protactinium metal (No. 225); r2SCAN; L* 87; CIELAB red-green coordinate a* 0.00; CIELAB b* (+ yellow, − blue) 0.00; C* value in CIELAB color space 0.00
FeCo5Al6 intermetallic (No. 65); r2SCAN; plasma frequency ωp 3.89 eV; rms Fermi velocity ⟨v_F²⟩^(1/2) 6.04 ×10⁵ m/s; ρ0 × λ 21.2 ×10⁻¹⁶ Ω m²; minimum unscreened plasma frequency 3.85 eV; largest intraband plasma frequency 3.92 eV; product of bulk resistivity and mean free path (ρ0λ) along the optimal axis 20.4 ×10⁻¹⁶ Ω m²